Task: estimate the r²SCAN result for Zr$_{3}$NiO (Cmcm, orthorhombic) ((001) in-plane biaxial strain of +2%) (remark: without LO-TO splitting).
Answer: highest Γ-point phonon frequency 399 cm-1

Q: What does PET-OMat-S (machine-learned potential) give for SrCaNi$_{2}$Zn (Imm2, orthorhombic) (fixed SrCaPd$_{2}$Zn cell) (remark: without LO-TO splitting)?
A: The highest Γ-point phonon frequency is 212 cm-1.

Task: estimate the optB86b-vdW result for SrPdSn$_{2}$Si (I4mm, tetragonal).
Answer: mean atomic volume 23 Å³ per atom

Task: estimate the OFR2 result for TaPdS2 (P-6m2).
Answer: mean atomic volume 18 Å³ per atom